Calculated properties

With HISS+SOC, we obtain for tetragonal ZrTaTi2N4 (I4/mmm) a theoretical Eg of 0.00 eV.